DFT results

Q: What does SevenNet-l3i5 (machine-learned potential) give for Ti2Co3Ir3 intermetallic [No. 166] (m/n superlattice, m = 1, n = 1)?
A: The polycrystalline shear modulus in the Voigt-Reuss-Hill approximation is 78.83 GPa, the E_VRH is 212.3 GPa, the isotropic Poisson ratio (VRH) is 0.347, the vL (polycrystal) is 5.049 km/s, the transverse sound velocity vt of the polycrystalline aggregate is 2.445 km/s and the Debye temperature from elastic constants is 344.7 K.